r2SCAN+rVV10//rev-vdW-DF2 gives the dissociation of adsorbed CH into C and H adatoms on Mo(110) with 10.7 preadsorbed O atoms per nm² (slab area 1.12 × 10⁻¹⁴ cm² per cell) (remark: the same calculation in rev-vdW-DF2 missed its lab check on clean surfaces' barriers; the layer rearranges into a lower form than its reference; the layer has a lower arrangement that the search missed; the layer rearranges into a higher form than its reference, and a lower one may exist) a reverse barrier height, Eb,rev, from products at infinite separation on the surface of 1.16 eV.